r2SCAN+D3(BJ)-ATM gives the (10-10) surface of MgSc2SnO6 (P-3m1) (5.8 Å film) an E_vac − E_CBM of 3.75 eV. HISS gives a two-dimensional (2D) nanosheet of H2P2ZrO6 (P-3) (2 layers thick) an E_vac − E_CBM of 1.16 eV. r2SCAN+D3(BJ)-ATM predicts that a (100)-oriented SrTeO4 surface (Pbcn) (film thickness 8.4 Å) has an E_vac − E_CBM of 4.68 eV. r2SCAN gives a (100)-oriented VTiC surface (I-4m2) (film thickness 4.1 Å) an E_vac − E_CBM of 3.61 eV.